Calculated properties

amorphous InGaZnO4, Zn atom (with a share of the trapped electrons; neighbours O at 1.94 and 2.13 Å; H at 1.86 Å; nearest metal Ga at 2.46 Å; 1.75 Å from the defect) at an O vacancy holding one H (charge -1; as H on metal; the missing O was bonded to 1 In, 2 Ga and 1 Zn; nearest metals Zn at 1.8 Å, Ga at 2.2 Å, Ga at 2.4 Å, In at 2.5 Å and Ga at 2.9 Å) by LAK ΔSCF on r2SCAN geometries (remark: not checked against measurements; a learned potential made the glass; it may ionize in a larger cell; metals trap two of the electrons, and in HSE06 such forms are almost never as stable as charge +1; includes a lasting rearrangement of the glass; without the cell's charged background, about 0.2 eV higher per unit of positive charge) => EB(Zn 2p) − ⟨EB(Zn 2p, defect-free film)⟩ 0.50 eV
non-crystalline In–Ga–Zn oxide with [In]:[Ga]:[Zn] = 10:1:1, Zn atom (neighbours O at 1.91, 1.92, 2.01 and 2.04 Å; nearest metal In at 3.06 Å), non-defective cell, melt-quench realization 4 by r2SCAN ΔSCF (remark: not checked against measurements; a learned potential made the glass) => EB(Zn 2p) − ⟨EB(Zn 2p, defect-free film)⟩ -0.03 eV
amorphous In-Zn oxide (In:Zn = 1:3), Zn atom (neighbours O at 1.93, 1.95 and 2.07 Å; H at 1.77 Å; nearest metal Zn at 2.96 Å; 1.77 Å from the defect) at an O vacancy holding one H (charge +1; as H on metal; the missing O was bonded to 3 In and 1 Zn; nearest metals Zn at 2.0 Å, In at 2.1 Å, In at 2.2 Å, In at 2.7 Å and Zn at 2.8 Å) by LAK ΔSCF on r2SCAN geometries (remark: not checked against measurements; a learned potential made the glass; without the cell's charged background, about 0.2 eV higher per unit of positive charge) => EB(Zn 2p) − ⟨EB(Zn 2p, defect-free film)⟩ 0.18 eV
amorphous GaZnO_x (Ga/Zn = 1/5), Zn atom (neighbours O at 1.96, 1.97, 1.99 and 2.03 Å; nearest metal Zn at 2.63 Å; 2.59 Å from the defect) at interstitial H (charge +1; as a hydroxyl; nearest metals Zn at 2.4 Å, Zn at 2.6 Å, Zn at 2.6 Å, Zn at 2.6 Å and Zn at 2.7 Å) by HSE06 ΔSCF on r2SCAN geometries (remark: not checked against measurements; a learned potential made the glass; without the cell's charged background, about 0.2 eV higher per unit of positive charge) => EB(Zn 2p) − ⟨EB(Zn 2p, defect-free film)⟩ -0.05 eV
non-crystalline In–Ga–Zn oxide with [In]:[Ga]:[Zn] = 4:2:3, random atom, pristine by LAK ΔSCF on r2SCAN geometries (remark: not checked against measurements; a learned potential made the glass) => Zn 2p core-level shift (CLS) from the mean Zn 2p BE of the defect-free film, minimum across 12 sites -0.36 eV, highest of 12 site-resolved zinc 2p binding-energy shifts, with the zinc mean in the defect-free film taken as zero 0.82 eV, Zn 2p ΔBE spread (1σ over 12 sites) 0.37 eV
non-crystalline In–Ga–Zn oxide with [In]:[Ga]:[Zn] = 5:1:6, Zn atom (neighbours O at 1.95, 1.99, 2.02 and 2.04 Å; nearest metal Ga at 3.11 Å), non-defective cell, melt-quench realization 4 by LAK ΔSCF on r2SCAN geometries (remark: not checked against measurements; a learned potential made the glass) => EB(Zn 2p) − ⟨EB(Zn 2p, defect-free film)⟩ -0.28 eV
non-crystalline In–Ga–Zn oxide with [In]:[Ga]:[Zn] = 2:1:1, Zn atom (neighbours O at 1.91, 1.93 and 1.99 Å; H at 1.73 Å; nearest metal Zn at 2.94 Å; 1.73 Å from the defect) at an O vacancy holding one H (charge -1; as H on metal; the missing O was bonded to 3 In and 1 Zn; nearest metals Zn at 1.9 Å, In at 2.2 Å, In at 2.2 Å, In at 2.8 Å and Zn at 3.5 Å) by LAK ΔSCF on r2SCAN geometries (remark: not checked against measurements; a learned potential made the glass; it may ionize in a larger cell; metals trap two of the electrons, and in HSE06 such forms are almost never as stable as charge +1; without the cell's charged background, about 0.2 eV higher per unit of positive charge) => EB(Zn 2p) − ⟨EB(Zn 2p, defect-free film)⟩ 0.25 eV
non-crystalline In–Ga–Zn oxide with [In]:[Ga]:[Zn] = 1:1:2, Zn atom (neighbours O at 1.87, 1.89 and 1.94 Å; nearest metal Ga at 2.94 Å; 2.23 Å from the defect) at interstitial H (charge +1; as a hydroxyl; nearest metals Zn at 2.2 Å, Zn at 2.5 Å, In at 2.6 Å, In at 2.8 Å and In at 2.8 Å) by r2SCAN ΔSCF (remark: not checked against measurements; a learned potential made the glass; without the cell's charged background, about 0.2 eV higher per unit of positive charge) => EB(Zn 2p) − ⟨EB(Zn 2p, defect-free film)⟩ 0.50 eV